| crystal | symmetry | system | theory | remark | result |
|---|---|---|---|---|---|
| one adsorbed Ge atom on an Rh(110) substrate | - | - | transition-state theory on PBEsol | the same calculation in r2SCAN+rVV10 missed its lab check on barriers | rate per path of hopping in the second easiest direction (25 °C) 8e-10 s⁻¹; rate per path of hopping in the second easiest direction (100 °C) 1.6e-05 s⁻¹; rate per path of hopping in the second easiest direction (250 °C) 1.3 s⁻¹; rate per path of hopping in the second easiest direction (400 °C) 690 s⁻¹ |
| monoclinic ZrO2 | P21/c | Rh on Zr's site | DFT (r2SCAN) | - | distance from the Rh atom to its nearest neighbour, O (charge -5) 1.96 Å; displacement of the Rh atom from the lattice site (charge -5) 1.35 Å |
| β-Si<sub>3</sub>N<sub>4</sub>(0001) slab with 6.0 NH<sub>2</sub> and 6.0 NH surface sites per nm² | - | reaction B-N-H* + AlCl3 → B-N-AlCl2* + HCl (next cycle's ligand exchange; following N-H* + BCl3 → N-BCl2* + HCl and then N-BCl2* + NH3 → N-BCl(NH2)* + HCl and then N-BCl(NH2)* + NH3 → N-B(NH2)2* + HCl; the grafted B is bonded to one NH of the surface), 1.50 nm² cell | r2SCAN+rVV10 | - | highest occupied level of the slab (after the step, with any gaseous product gone, relative to vacuum) -5.64 eV; lowest unoccupied level of the slab (after the step, with any gaseous product gone, relative to vacuum) -1.38 eV; change in the cell's outward dipole (after the step, with any gaseous product gone, from the surface before the step) -1.11 e Å |
| hafnium zirconium oxide (HfZrO<sub>4</sub>) | Pc | hafnium-site titanium adjacent to oxygen-site fluorine, polar orthorhombic phase, Hf and Zr in alternate (001) planes, charge +1, on the O site with 2 Hf at 2.04 to 2.13 Å and 1 Zr at 2.17 Å | DFT (r2SCAN) | such values missed their lab check | initial-state O 1s binding-energy shift from the perfect crystal (one atom 3.1 Å from the defect's centre, the higher in value of 2 sorts there) 0.49 eV; initial-state O 1s binding-energy shift from the perfect crystal (one atom 3.3 Å from the defect's centre, the lower in value of 2 sorts there) 0.15 eV; initial-state O 1s binding-energy shift from the perfect crystal (mean over 2 atoms 3.3 Å from the defect's centre, the higher in value of 2 sorts there) 0.21 eV; initial-state O 1s binding-energy shift from the perfect crystal (one atom 3.7 Å from the defect's centre) 0.19 eV; initial-state O 1s binding-energy shift from the perfect crystal (one atom 3.9 Å from the defect's centre) 0.14 eV; initial-state O 1s binding-energy shift from the perfect crystal (one atom 4.3 Å from the defect's centre) 0.23 eV |
| Mg at the coincidence interface of Cu(111) with Ta-terminated rock-salt TaN(111) | - | one solute atom per 0.72 nm², matched at 13:9 surface cells, rotated by 13.9°, TaN strained by -2.3% and -2.3% | DFT (r2SCAN) | not checked against measurements; an idealized interface, with no sites tried inside the TaN; the partner has distorted; the conductor would break within itself first | free-surface segregation energy from a substitutional site in bulk Cu (negative if bound) (solute on the TaN fracture surface) -0.71 eV |
| N-terminated ε-TaN(10-11) surface with one N atom 0.8 Å below it replaced by Zn | - | Zn relaxes off the site | r2SCAN+rVV10 on rescaled rev-vdW-DF2 geometries | the same calculation in rev-vdW-DF2 missed its lab check on pure metals | substitution energy (Zn taken from solid Zn, N returned to gaseous NH3 minus 3/2 H2) 1.64 eV; segregation energy (from the like site 4.8 Å deep, negative if this site is favored) -6.10 eV |
| cubic SrTiO3 (Pm-3m) with Sb on 3.7% of the Ti sites (6.2×10²⁰ cm⁻³) | - | periodic array of neutral dopants, at the undoped r2SCAN lattice, no spin-orbit coupling | LAK on r2SCAN geometries | not checked against measurements; forms that distort the whole host were lower | shift of the valence band edge on doping (aligned at the host's cores) -0.048 eV; spectral weight kept by the valence band edge 100 %; share of the valence band edge on Sb 0.0 %; shift of the conduction band edge on doping (aligned at the host's cores) 0.062 eV; spectral weight kept by the conduction band edge 92 %; share of the conduction band edge on Sb 0.1 % |
| reaction MoCp2Cl2* → MoCpCl2* + (Cp)* on Mo(110) precovered with 3.4 C2H5 per nm² | - | 1.75 nm² cell | optB88-vdW//rev-vdW-DF2 | the same calculation in rev-vdW-DF2 missed its lab check on clean surfaces' barriers; an adsorbed state may be short-lived; it may split as it lands; only an estimate, as no saddle converged | activation barrier from the adsorbed reactant 0.79 eV |
| diamond cubic Si | Fd-3m | Au on Si's site next to Te on Si's site, charge +1, spin 1, about C3v symmetry, nucleus: Si with 4 Si at 2.34 to 2.36 Å, 5.79 Å from the atom with the most spin, mean of 3 alike | PBEsol on HSE06 geometries | the ground state is unsure; the isotropic part lacks core polarization | isotropic ²⁹Si hyperfine coupling a -5.32 MHz; axial ²⁹Si hyperfine coupling b (A∥ = a + 2b) -1.51 MHz |
| gaseous AlBr2 | - | name: aluminium dibromide | G0W0@ωB97X-D3(BJ)//ωB97X-D3(BJ) | not checked against measurements | binding energy of occupied level 1 (counted from the highest, with levels of like energy grouped) 8.8 eV; binding energy of occupied level 2 (counted from the highest, with levels of like energy grouped) 10.9 eV; binding energy of occupied level 3 (counted from the highest, with levels of like energy grouped) 11.2 eV; binding energy of occupied level 4 (counted from the highest, with levels of like energy grouped) 11.6 eV; binding energy of occupied level 5 (counted from the highest, with levels of like energy grouped) 11.8 eV; binding energy of occupied level 6 (counted from the highest, with levels of like energy grouped) 12.3 eV |
| 4H-SiC(0001), with one H on each top Si atom | - | etch step (*C)2Si(OH)2 + H2O(g) + H2O(g) → (*C)Si(OH)3 + *CH + H2O(g) (H2O breaking the Si-C back bond, with a second H2O as the proton's relay; once the site has reacted with 1 H2O), 0.98 nm² cell | HSE06-D3(BJ)//r2SCAN+rVV10 | not checked against measurements; on the hexagonally stacked one of this polytype's two terraces | co-adsorption energy of both molecules before reaction (negative if bound) -0.98 eV; reaction energy (from the separated reactants to the separated products) -0.43 eV; reaction energy (from the separated reactants to the adsorbed products, before desorption) -0.91 eV; desorption energy of the gaseous product 0.48 eV |
| N vacancy near the interface of SiO<sub>2</sub> on the polar faces of Al<sub>0.25</sub>Ga<sub>0.75</sub>N | - | 3.9 Å into the Al0.25Ga0.75N from interface 1, the metal face, (0001), of Al0.25Ga0.75N against SiO2, total charge +2, reaction: H in the N vacancy → the vacancy + H on a nearby anion | HSE06 + transition-state theory with a kT/h prefactor | one path at one site in one model; the products have a lower arrangement; not checked against measurements | log10 of the zero-point-corrected reverse rate per second (at 125 °C) 2.5; log10 of the zero-point-corrected reverse rate per second (at 400 °C) 7.0 |
| amorphous In-Ga-Zn oxide (In:Ga:Zn = 2:1:1) | - | Ga atom (bonded to 4 O; 3.96 Å from the defect) at an O vacancy (charge 0; the missing O was bonded to 1 In and 2 Ga; nearest metals In at 1.6 Å, Ga at 1.7 Å, Ga at 2.2 Å, Zn at 3.4 Å and Zn at 3.5 Å) | HSE06 on r2SCAN geometries | such values missed their lab check; a learned potential made the glass | quadrupole coupling C_Q of ⁷¹Ga -12.4 MHz |
| gaseous WF5(NEtMe) | - | name: (ethylmethylamido)pentafluorotungsten | G0W0@ωB97X-D3(BJ)//ωB97X-D3(BJ) | not checked against measurements | binding energy of occupied level 25 (counted from the highest, with levels of like energy grouped) 35.9 eV; binding energy of occupied level 26 (counted from the highest, with levels of like energy grouped) 36.8 eV |
| diamond-cubic Ge | Fd-3m | Pt on Ge's site, at the measured lattice, charge +1, spin 1/2, about C3v symmetry, nucleus: Ge with 1 Pt at 2.41 Å and 3 Ge at 2.46 Å, 2.41 Å from the atom with the most spin | PBEsol on HSE06 geometries | sensitive to the k-mesh; rough, as it's sensitive to the k-mesh; the isotropic part lacks core polarization | isotropic ⁷³Ge hyperfine coupling a -55.3 MHz; axial ⁷³Ge hyperfine coupling b (A∥ = a + 2b) -7.41 MHz |
| amorphous In-Ga-Zn-O (In:Ga:Zn = 2:3:1) | - | In atom (with a share of the trapped electrons; neighbours O at 2.12, 2.13, 2.15 and 2.16 Å; nearest metal In at 2.84 Å; 2.08 Å from the defect) at an O vacancy (charge 0; the missing O was bonded to 3 In; nearest metals In at 1.4 Å, In at 2.1 Å, In at 2.2 Å, Ga at 3.1 Å and Zn at 3.3 Å) | HSE06 ΔSCF on r2SCAN geometries | not checked against measurements; a learned potential made the glass | core-level In 3d binding-energy shift (relative to its element's mean in the defect-free film) -0.24 eV |
| conversion of H<sub>2</sub>O and Si(OH)<sub>3</sub>(SbH<sub>2</sub>) to Si(OH)<sub>4</sub> and SbH<sub>3</sub> in an aqueous medium | - | undissociated molecules at 1 mol/L in pure water, no explicit solvent | PBE0-D3(BJ)/SMD//B3LYP-D4 | checked against only a few measurements | Gibbs energy of reaction at 25 °C -81.3 kJ/mol |
| CHNH<sub>2</sub>* dissociating to CHNH* + H* on Al/Cu-terminated θ-CuAl<sub>2</sub>(101) | - | - | r2SCAN+rVV10//rev-vdW-DF2 | not checked against measurements | reaction energy (each species adsorbed separately) -0.37 eV |
| amorphous In-Ga-Zn-O (In:Ga:Zn = 2:1:3) | - | Zn atom (neighbours O at 1.92, 1.92 and 2.03 Å; H at 1.70 Å; nearest metal Ga at 2.96 Å; 1.7 Å from the defect) at an O vacancy holding one H (charge -1; as H on metal; the missing O was bonded to 2 In and 2 Zn; nearest metals Zn at 1.8 Å, Zn at 1.9 Å, In at 2.4 Å, In at 3.1 Å and Zn at 3.5 Å) | r2SCAN ΔSCF | not checked against measurements; a learned potential made the glass; the structure isn't a minimum in HSE06; it may ionize in a larger cell; metals trap two of the electrons, and in HSE06 such forms are almost never as stable as charge +1; without the cell's charged background, about 0.2 eV higher per unit of positive charge | core-level Zn 2p binding-energy shift (relative to its element's mean in the defect-free film) 0.34 eV |
| gaseous SiCl3(iPr-amd) | - | name: trichloro(N,N'-diisopropylacetamidinato)silane | ωB97X-D3(BJ) | - | shortest Si-Cl distance (center to ligand) 2.071 Å; longest Si-Cl distance (center to ligand) 2.120 Å; shortest Si-N distance (center to ligand) 1.794 Å; longest Si-N distance (center to ligand) 1.970 Å; smallest Cl-Si-Cl angle 96 degrees; largest Cl-Si-Cl angle 116 degrees |
| clean m-HfO<sub>2</sub>(-111) | - | surface Hf atom (bonded to 6 O, and to O of the adsorbate; 1.4 Å below the adsorbate-free surface's top heavy atom; one of 3 alike) beside intact adsorbed dicobalt hexacarbonyl tert-butylacetylene, coverage 0.76 per nm² | HSE06 ΔSCF on r2SCAN+rVV10 geometries | its lab check passed, but had no case like this; at best metastable, as a reacted form is lower; less sure, as electrons probably drifted into a level that the hole pulls down; less sure for a transition metal in a compound | core-level Hf 4f7/2 binding-energy shift (relative to the substrate's own line) 0.13 eV |
| the reaction Hf(NH2)Cp2Cl* + H* → Hf(NH2)Cp2* + HCl* on Hf/N-terminated HfN(100) | - | - | harmonic transition-state theory on RPBE//rev-vdW-DF2 | the path may rise further; the barrier may be far too high, as the path may not begin at the reactant's lowest pose; only an estimate, as no saddle converged; a reactant or product has no intact minimum | log10 of the forward rate constant in s⁻¹ (200 °C, per site at unit coverages) -16.7; log10 of the forward rate constant in s⁻¹ (300 °C, per site at unit coverages) -11.4; log10 of the forward rate constant in s⁻¹ (400 °C, per site at unit coverages) -7.6 |
| non-crystalline In-Ga oxide of metal composition In:Ga = 1:1 | - | O atom (bonded to 2 In and 1 Ga; 2.53 Å from the defect) at interstitial H (charge +1; as a hydroxyl; nearest metals In at 2.5 Å, Ga at 2.7 Å, In at 2.7 Å, In at 2.8 Å and Ga at 2.9 Å) | DFT (r2SCAN) | not checked against measurements; a learned potential made the glass; without the cell's charged background, about 0.2 eV higher per unit of positive charge; with the core hole its sign may differ | initial-state O 1s binding-energy shift (relative to its element's mean in the defect-free film) -0.21 eV; initial-state O 1s binding-energy shift (relative to the same atom without the defect) 0.00 eV |
| O vacancy near the interface of Hf<sub>0.5</sub>Zr<sub>0.5</sub>O<sub>2</sub>/SiO<sub>2</sub> on the (001) surface of Si | - | 1.1 Å into the amorphous Hf0.5Zr0.5O2 from interface 2, the first interface of SiO2 with Hf0.5Zr0.5O2, at a site bonded to 1 Hf + 2 Zr | hybrid DFT (HSE06) | one site in one model; shallow levels aren't counted; a lower structure may be missing | stable charge with the Fermi level at the VBM of Si 2 e; stable charge with the Fermi level at the CBM of Si 0.00 e |
| gaseous BF3(NHMe2) | - | name: (dimethylamine)trifluoroboron | binary-encounter-Bethe (BEB) theory on Hartree-Fock orbitals with an ωB97M-V threshold | this method missed its lab check; its ionization threshold is unsure | peak total electron-impact ionization cross section 11.2 Å² |
| free-standing HfO<sub>2</sub> slab (parent phase: monoclinic P21/c, orientation: (-111), cation layers: 6) | - | with 2 H2O taken up on each face, doped with 1 Si for Hf per 44 Å² cell, dopants in the outermost cation layer | PBEsol on r2SCAN+rVV10 geometries | the same calculation in r2SCAN+rVV10 missed its lab check; includes a lasting rearrangement of the host | segregation energy from the film's middle (negative if favorable) -1.153 eV per Si |
| aluminum arsenide (AlAs) | F-43m | under a constant hydrostatic tension of 2 GPa, in tension along [100], other stresses relaxed, stress and strain counted from the hydrostatic state | DFT (r2SCAN) | - | true tensile stress (at 1% tensile strain) 0.82 GPa; true tensile stress (at 2.5% tensile strain) 2.10 GPa; true tensile stress (at 5% tensile strain) 4.34 GPa; true tensile stress (at 7.5% tensile strain) 6.71 GPa; true tensile stress (at 10% tensile strain) 9.08 GPa; true tensile stress (at 12.5% tensile strain) 11.5 GPa |
| amorphous Ga2O3 | - | Ga atom (bonded to 5 O; to 6 O without the defect; 3.84 Å from the defect) at an O vacancy (charge +2; the missing O was bonded to 4 Ga; nearest metals Ga at 2.1 Å, Ga at 2.1 Å, Ga at 2.3 Å, Ga at 2.4 Å and Ga at 3.1 Å) | DFT (r2SCAN) | such values missed their lab check; a learned potential made the glass | quadrupole coupling C_Q of ⁷¹Ga -14.1 MHz; field-gradient asymmetry η 0.47 |
| aqueous cleavage of the Si-O bond of SiH(SiH3)2-OH (a cluster model of silicon) by water (helped by H3PO4) | - | 3 further explicit waters, etchant at 1 mol/L, associative path | ωB97M-V/SMD//B3LYP-D4 | this method missed its lab check | Gibbs energy barrier at 25 °C (largest rise from the reactants or any minimum reached first) 60.6 kJ/mol; log10 of the Eyring rate per bond in s⁻¹ (25 °C, 1 mol/L of etchant) 2.2; log10 of the second-order Eyring rate constant per bond in L mol⁻¹ s⁻¹ (25 °C, dilute limit) 2.2 |
| TS2 (aqueous Si–O cleavage by HF<sub>2</sub>⁻, Si(OH)<sub>2</sub>F-OSiH<sub>3</sub> cluster model of SiO<sub>2</sub>) | - | 2 further explicit waters, etchant at 1 mol/L, associative path; at this point: H transfer | ωB97M-V/SMD//B3LYP-D4 | the vibrations don't confirm a saddle | Si-O Wiberg bond order (bond to the leaving group) 0.43; intrinsic atomic orbital charge on the central Si 1.95 e; intrinsic atomic orbital charge on the leaving O -0.94 e |
| amorphous In-Ga-Zn-O (In:Ga:Zn = 10:1:1) | - | O atom (bonded to 2 In and 1 Ga; 3.19 Å from the defect) at interstitial H (charge +1; as a hydroxyl; nearest metals In at 2.8 Å, Zn at 2.8 Å, In at 2.9 Å, Ga at 3.4 Å and In at 3.7 Å) | HSE06 on r2SCAN geometries | such values missed their lab check; a learned potential made the glass; includes a lasting rearrangement of the glass | quadrupole coupling C_Q of ¹⁷O 4.93 MHz |
| H-covered Ag(111) at a coverage of 6.9 H atoms/nm², starting from the clean surface | - | 0.86 nm² cell | r2SCAN+rVV10 | from a provisional projection | mean H-Ag ICOHP (added H bonded to 3 Ag, in an fcc hollow) -1.23 eV; mean H-Ag bond order ICOBI (added H bonded to 3 Ag, in an fcc hollow) 0.18 |